two-atom system of uncharged Rh and Lu in free space, most stable electronic state found, E = 0 for the dissociated atoms | scalar-relativistic r2SCAN (remark: not checked against measurements) | interaction energy (0.8 Å apart): 607.5 eV | interaction energy (0.9 Å apart): 353.8 eV | interaction energy (1 Å apart): 208.6 eV | interaction energy (1.1 Å apart): 124.2 eV | interaction energy (1.2 Å apart): 73.80 eV | interaction energy (1.3 Å apart): 42.95 eV
two-atom system of uncharged H and Kr in free space, most stable electronic state found, E = 0 for the dissociated atoms | scalar-relativistic CCSD(T) (remark: not checked against measurements) | interaction energy (2 Å apart): 0.509 eV | interaction energy (2.2 Å apart): 0.283 eV | interaction energy (2.4 Å apart): 0.151 eV | interaction energy (2.6 Å apart): 0.075 eV
an isolated pair of neutral Cr and Sn atoms, lowest electronic state found, relative to the separate atoms | scalar-relativistic r2SCAN (remark: not checked against measurements) | interaction energy (0.7 Å apart): 604.7 eV | interaction energy (0.8 Å apart): 370.1 eV | interaction energy (0.9 Å apart): 239.8 eV | interaction energy (1 Å apart): 159.7 eV | interaction energy (1.1 Å apart): 106.5 eV | interaction energy (1.2 Å apart): 70.52 eV
two-atom system of uncharged Se and Pd in free space, most stable electronic state found, E = 0 for the dissociated atoms | scalar-relativistic r2SCAN (remark: not checked against measurements) | interaction energy (0.8 Å apart): 453.4 eV | interaction energy (0.9 Å apart): 282.9 eV | interaction energy (1 Å apart): 174.2 eV | interaction energy (1.1 Å apart): 106.5 eV | interaction energy (1.2 Å apart): 64.96 eV | interaction energy (1.3 Å apart): 39.28 eV
an isolated pair of neutral Cr and Pt atoms, lowest electronic state found, relative to the separate atoms | scalar-relativistic Hartree-Fock (remark: not checked against measurements; lacks spin-orbit coupling, which matters here) | interaction energy (1 Å apart): 149.3 eV | interaction energy (1.1 Å apart): 92.89 eV | interaction energy (1.2 Å apart): 58.88 eV | interaction energy (1.3 Å apart): 38.11 eV | interaction energy (1.4 Å apart): 25.16 eV | interaction energy (1.5 Å apart): 16.58 eV
two-atom system of uncharged As and Ta in free space, most stable electronic state found, E = 0 for the dissociated atoms | scalar-relativistic MP2 (remark: not checked against measurements; lacks spin-orbit coupling, which matters here) | interaction energy (1 Å apart): 183.6 eV | interaction energy (1.1 Å apart): 116.0 eV | interaction energy (1.2 Å apart): 73.60 eV | interaction energy (1.3 Å apart): 46.82 eV | interaction energy (1.4 Å apart): 29.38 eV | interaction energy (1.5 Å apart): 17.88 eV
two-atom system of uncharged Mn and Ni in free space, most stable electronic state found, E = 0 for the dissociated atoms | scalar-relativistic PBE0 (remark: not checked against measurements) | interaction energy (0.6 Å apart): 581.7 eV | interaction energy (0.7 Å apart): 320.0 eV | interaction energy (0.8 Å apart): 186.0 eV | interaction energy (0.9 Å apart): 110.3 eV | interaction energy (1 Å apart): 65.64 eV | interaction energy (1.1 Å apart): 39.54 eV
two-atom system of uncharged Kr and Pd in free space, most stable electronic state found, E = 0 for the dissociated atoms | scalar-relativistic ωB97M-V (remark: not checked against measurements) | interaction energy (0.7 Å apart): 812.3 eV | interaction energy (0.8 Å apart): 501.6 eV | interaction energy (0.9 Å apart): 307.9 eV | interaction energy (1 Å apart): 189.2 eV | interaction energy (1.1 Å apart): 118.2 eV | interaction energy (1.2 Å apart): 75.11 eV